We ran r2SCAN on an interstitial Cu atom next to a Sn-for-Hf substitution in monoclinic hafnium(IV) oxide (charge -1, atom: Sn with 6 O at 2.09 to 2.68 Å and 1 Cu at 2.42 Å, part of the defect) and found that its QTAIM atomic charge of Sn in the ground state is 1.61 e.
When a surface Sn atom (bonded to 5 O, and to Cl of the adsorbate; 1.3 Å below the adsorbate-free surface's top heavy atom) beside reacted SiMe3Cl (split into C3H9Si (on O) and Cl (on Sn)) on clean rutile SnO2(110) surface (surface coverage 0.78 nm⁻²) is calculated with r2SCAN on r2SCAN+rVV10 geometries (remark: other products may be lower; less sure, as electrons probably drifted into a level that the hole pulls down), the final-state Bader charge of Sn, including the core-hole charge is 2.74 e.
When a single interstitial Sn atom in a-HfO2 (total cell charge +1, mean over cells of the lowest-energy site) is calculated with r2SCAN (remark: a learned potential made the glass; an electronic state is unsure), the Bader charge of Sn is 0.97 e and the total spin moment M_tot is 1 μB.